Calculated properties

non-crystalline Se-As-Ge (12 at.% As and 11 at.% Ge, balance Se) was studied in r²SCAN+rVV10 (remark: a learned potential made the glass), where its mass per unit volume equals 4.287 g/cm^3, its modulus of elasticity equals 13.7 GPa, its mean number of nearest neighbours equals 2.34, its average bond distance equals 2.389 Å and its energy of formation ΔE_f equals -0.0481 eV atom⁻¹. Within r²SCAN+rVV10, non-crystalline barium silicon lanthanum oxide (Si/(Ba+Si+La) = 0.38, La/(Ba+Si+La) = 0.23) (remark: a learned potential made the glass) is found to have a mass per unit volume of 4.740 g/cm^3, a modulus of elasticity of 54.2 GPa, an avg. CN of cations of 5.93, an average bond distance of 2.411 Å and an energy of formation ΔE_f of -3.32 eV atom⁻¹. Within a learned potential, amorphous As24Ga12Ge11.5Se52.5 is found to have a density (d) of 4.426 g/cm^3, a total atom concentration of 35.00 atoms/nm³ and a mean number of nearest neighbours per atom of 2.819. non-crystalline ITZO (Zn:Sn:In = 80:12:8) was studied in r²SCAN+rVV10 (remark: a learned potential made the glass), where its mass per unit volume equals 5.891 g/cm^3, its modulus of elasticity equals 102 GPa, its avg. CN of cations equals 4.47, its average bond distance equals 2.015 Å and its energy of formation ΔE_f equals -1.60 eV atom⁻¹.